crystal  system  functional  remark  ΔE_des of the etch product [eV]
α-AlF3(01-12) with one extra AlF3 formula unit  reaction Al(THF)* + 3 F* → AlF3(THF)(g) at the added Al atom (originally bonded to 5 F), cell area 1.92 nm²  ωB97M-V//r2SCAN+rVV10  not checked against measurements; a state may be metastable  2.75
SnF4(001)  reaction Sn(C2H5)* + 3 F* → Sn vacancy + SnF3(C2H5)(g) at a top Sn atom (originally bonded to 6 F), 1.65 nm² cell  RPBE//r2SCAN+rVV10  not checked against measurements  1.52
LaCl3(10-10)  reaction La(N2H4)* + 3 Cl* → La vacancy + LaCl3(N2H4)(g) at a top La atom (originally bonded to 8 Cl), 1.96 nm² cell  rev-vdW-DF2//r2SCAN+rVV10  not checked against measurements  4.43
HfF4 surface with (-111) orientation  reaction Hf(hfac)4* → Hf vacancy + Hf(hfac)4(g) at a top Hf atom (originally bonded to 6 F), cell area 1.78 nm²  rev-vdW-DF2//r2SCAN+rVV10  not checked against measurements; a state may be metastable  0.91
fluorine-terminated m-HfO2(-111) with a F surface density of 18.3 nm⁻²  reaction HfBr2* + 2 F* → Hf vacancy + HfF2Br2(g) at a top Hf atom (originally bonded to 6 F; already out on the surface, 6.3 Å from its lattice site), 1.31 nm² supercell with the surface rebuilt  HSE06-D3(BJ)//r2SCAN+rVV10  not checked against measurements; the surface has many rebuilt forms, and lower ones may exist; the surface is metastable, as it has a lower form  2.67
β-ZrF4(100) + 1 ZrF4 unit  reaction Zr(PEt3)2* + 4 F* → ZrF4(PEt3)2(g) at the added Zr atom (originally bonded to 6 F), cell area 1.54 nm²  r2SCAN+rVV10  not checked against measurements; a state may be metastable; crowded by its periodic images  3.03
GaF3(01-12) with one added GaF3 unit  reaction Ga(PMe3)2* + 3 F* → GaF3(PMe3)2(g) at the added Ga atom (originally bonded to 6 F), cell area 2.01 nm²  RPBE//r2SCAN+rVV10  not checked against measurements; a state may be metastable  1.38